{"compound": "unsupported (101) nanosheet comprising 8 cationic layers of orthorhombic Pca21-HfO2", "system": "polar axis c, with 3 NH3 taken up on each face per 36 Å² cell", "method": "r2SCAN+rVV10", "remark": "not checked against measurements; it may have no barrier to the lower form; only metastable", "mean bond length in cation layer 1 (counted from the polarization's positive face) [Å]": 2.111, "mean bond length in cation layer 2 (counted from the polarization's positive face) [Å]": 2.119, "mean bond length in cation layer 3 (counted from the polarization's positive face) [Å]": 2.125, "mean bond length in cation layer 4 (counted from the polarization's positive face) [Å]": 2.119, "mean bond length in cation layer 5 (counted from the polarization's positive face) [Å]": 2.120, "mean bond length in cation layer 6 (counted from the polarization's positive face) [Å]": 2.121}
{"compound": "a free-standing (101) film of 5 cation layers cut from tetragonal (P42/nmc) ZrO2", "system": "indexed on a 3.6 × 3.6 × 5.2 Å cell, at +1.5% biaxial strain, bare", "method": "r2SCAN+rVV10", "remark": "not checked against measurements; it may have no barrier to the lower form; only metastable", "mean bond length in cation layer 1 (counted from the surface, mean of both faces) [Å]": 2.130, "mean bond length in cation layer 2 (counted from the surface, mean of both faces) [Å]": 2.150, "mean bond length in cation layer 3 (counted from the surface, mean of both faces) [Å]": 2.157}
{"compound": "unsupported (001) nanosheet comprising 6 cationic layers of orthorhombic Pca21-Hf0.5Zr0.5O2", "system": "polar axis c, Hf and Zr in alternate planes, with 1 × (O replaced by 2 Cl) on each face per 26 Å² cell, faces named by its polarization as cut", "method": "r2SCAN+rVV10", "remark": "not checked against measurements; the film left that phase as it relaxed, and what it became depends on the search", "mean bond length in cation layer 1 (counted from the polarization's positive face) [Å]": 2.166, "mean bond length in cation layer 2 (counted from the polarization's positive face) [Å]": 2.116, "mean bond length in cation layer 3 (counted from the polarization's positive face) [Å]": 2.119, "mean bond length in cation layer 4 (counted from the polarization's positive face) [Å]": 2.118, "mean bond length in cation layer 5 (counted from the polarization's positive face) [Å]": 2.118, "mean bond length in cation layer 6 (counted from the polarization's positive face) [Å]": 2.208}